Formula & Symmetry & Case & Theory & Remark & Result \\
\hline
aqueous cleavage of the Si-N bond of Si(SiH3)3-NHSiH3 (a cluster model of silicon-rich nitride) by water (helped by H3PO4) & - & 3 additional explicit water molecules, 1 M etchant, direct pathway without adduct formation & PBE0-D3(BJ)/SMD//B3LYP-D4 & this method missed its lab check; the change with temperature is unreliable; ωB97M-V's Si-N barriers are far below those from measured etch rates & log10 of the Eyring rate per bond in s⁻¹ (80 °C, 1 mol/L of etchant) 4.6; log10 of the Eyring rate per bond in s⁻¹ (160 °C, 1 mol/L of etchant) 4.3 \\
gas-phase conversion of ReF$_6$ to Re(CH$_3$O)F$_5$ via protonolysis by CH$_3$OH with release of HF & - & - & ωB97X-D3(BJ) & - & activation entropy at 298 K and 1 bar (from separated reactants, doublet path) -167.0 J/(mol K); zero-point contribution to the activation enthalpy (from separated reactants, doublet path) 2.8 kJ/mol \\
amorphous indium zinc oxide with an atomic In:Zn ratio of 1:2 & - & metal with a share of the trapped electrons at interstitial H (charge -1; with two electrons trapped on metals) & r2SCAN meta-GGA & such values missed their lab check, which had only other elements; a learned potential made the glass; most sites may ionize in a larger cell; most sites include a lasting rearrangement of the glass; most sites are probably less stable than at charge +1 & size of the quadrupole coupling C_Q of ¹¹⁵In (mean over the 4 sites where it's bonded to 5 O) 138 MHz \\
fully OH-capped 4H-SiC(0001) surface, one OH per topmost Si & - & ordered monolayer of the silanetriol C6H7F9O3Si (O-H* + R-Si(OH)3 → O-Si(OH)2R* + H2O, R = 1H,1H,2H,2H-perfluorohexyl), 3.05 molecules/nm², 1 per cell & rev-vdW-DF2 & this kind of calculation missed its lab check; on the hexagonally stacked one of this polytype's two terraces; such tilts were far too large; the silanes aren't cross-linked & tilt of the tails from the surface normal 34 degrees \\
anatase (titanium(IV) oxide) & - & Ni$_\text{Ti}$ center, charge -1, spin 1/2, about D2d symmetry, nucleus: Ni with 6 O at 1.85 to 1.99 Å, part of the defect and with the most spin & HSE06 hybrid DFT & transition-metal guests' couplings missed their lab check; much of the isotropic part may be the PAW potential's error; the orbital term is left out, and may be large & isotropic ⁶¹Ni hyperfine coupling a 76.3 MHz \\
4-atom Fe nucleus on a substrate-free MoS$_2$ monolayer with one S vacancy for every 16 top S sites & - & prior to any reaction with the substrate & DFT (PBEsol) & the same calculation in r2SCAN+rVV10 missed its lab check; rests on an intact structure that is metastable against reacting with the surface; the flat form isn't level & energy of the heaped or upright form less the flat-lying form -0.46 eV \\
fivefold-coordinated site on the α-AlF$_3$ (01$\bar{1}$2) surface & - & ligand transfer F* + GeCl4 → Cl* + GeFCl3, which hands Cl to a top Al atom (originally bonded to 5 F), 1.92 nm^2 surface supercell & rev-vdW-DF2//r2SCAN+rVV10 & not checked against measurements; the ligand ends on another atom & reaction energy (from the most strongly bound state found to the separated products) 1.22 eV \\
C on O's site with added H near the interface of amorphous HfO2 on amorphous InGaZnO4 & - & 0.9 Å into the amorphous InGaZnO4 from interface 1 & TASK & one site in one model; the glass itself may hold the carrier; the passivant doesn't stay bonded at the defect; includes a wider rearrangement of the stack; an unsure charge correction; its depth differs with its charge; the same calculation in HSE06 missed its lab check & transition level above valence band of amorphous InGaZnO4 (+7/+5) 0.63 eV \\
a-InGaZnO (In:Ga:Zn = 2:3:1) & - & O atom (of a hydroxyl; neighbours Ga at 1.91 Å (which has 5 O), In at 2.37 Å (6 O); H at 0.974 Å; 0.97 Å from the defect) at interstitial H (charge +1; as a hydroxyl; nearest metals Ga at 2.3 Å, Ga at 2.6 Å, In at 2.6 Å, In at 3.0 Å and Ga at 3.0 Å), 1 eV broadening, energies calibrated against the measured ZnO peak & r2SCAN with a full core hole & not checked against measurements; a learned potential made the glass & peak cross-section of the O K-edge absorption (1st of 3 peaks) 1.25 Mb; peak cross-section of the O K-edge absorption (2nd of 3 peaks) 0.99 Mb; peak cross-section of the O K-edge absorption (3rd of 3 peaks) 0.77 Mb \\
indium gallium zinc oxide & P2/m & V$_\text{In}$–W$_\text{In}$ complex, Ga and Zn ordered in rows, charge -1, spin 1/2, on the In site with 6 O at a mean 2.19 Å and the In site with 6 O at a mean 2.19 Å, about C1 symmetry, nucleus: O with 1 W at 2.03 Å, 1 Zn at 2.03 Å and 2 In at 2.21 to 2.27 Å, 2.03 Å from the atom with the most spin & HSE06 hybrid DFT & sensitive to the k-mesh & principal ¹⁷O hyperfine value (smallest in size) 3.97 MHz; principal ¹⁷O hyperfine value (middle in size) 5.49 MHz; principal ¹⁷O hyperfine value (largest in size) -13.2 MHz; core-polarization part of the isotropic ¹⁷O hyperfine coupling 2.79 MHz \\
CH$_3$F on Hf/N-terminated HfN(100) & - & - & detailed balance with unit sticking on r2SCAN+rVV10//rev-vdW-DF2 & the same calculation in rev-vdW-DF2 missed its lab check on binding energies & log10 of the desorption rate constant in s⁻¹ (200 °C) 9.1; log10 of the desorption rate constant in s⁻¹ (300 °C) 10.0; log10 of the desorption rate constant in s⁻¹ (400 °C) 10.7 \\
gas-phase conversion of TaBr$_5$ to Ta(OOH)Br$_4$ via protonolysis by H$_2$O$_2$ with release of HBr & - & - & ωB97M-V//ωB97X-D3(BJ) & this method missed its lab check on transition metals' reaction enthalpies & reaction enthalpy at 298 K -28.3 kJ/mol; Gibbs energy of reaction at 100 °C and 1 bar -23.2 kJ/mol; Gibbs energy of reaction at 200 °C and 1 bar -22.3 kJ/mol; Gibbs energy of reaction at 300 °C and 1 bar -21.6 kJ/mol; Gibbs energy of reaction at 400 °C and 1 bar -21.1 kJ/mol \\